ThIr$_2$Si$_2$ [P4/nmm], +1.5% biaxial strain parallel to (001) by r²SCAN -> volume 17.6 Å³/atom